Simulation summary

Si5Ge4Sn (space group R3m) | DFT-PBE | average volume per atom 23 A^3/atom
AgCrWS$_{4}$ (space group P2/m, monoclinic) | MACE-MPA-0 (machine-learned potential) | B$_{0}$ 45 GPa